DFT results

1. amorphous InGaZnO4, O atom (bonded to 1 In, 1 Ga and 1 Zn; 3.65 Å from the defect) at interstitial H (charge -1; as H on metal; nearest metals Ga at 1.7 Å, Zn at 1.7 Å, Zn at 2.8 Å, Ga at 3.1 Å and Zn at 3.2 Å): HSE06 on r2SCAN geometries (remark: such values missed their lab check; a learned potential made the glass; usually not the lowest form at this charge; the sign means little, as η is near 1) ¹⁷O quadrupole coupling constant (C_Q) -4.89 MHz